First-principles data

We ran r²SCAN+rVV10 on the reaction O-H* + O-B(OEt)2* → (O)2B(OEt)* + EtOH (later ligand exchange; following O-H* + B(OEt)3 → O-B(OEt)2* + EtOH; the grafted B is bonded to one O of the surface) on amorphous SiO2 with 4.1 OH per nm² (1.45 nm² cell) (remark: this method missed its lab check on barriers; one patch of a glass that a learned potential made) and found that its activation barrier is 0.94 eV, its reverse barrier (from the adsorbed products) is 0.31 eV and its overall barrier (largest rise from any state to a later one, desorption included) is 1.04 eV.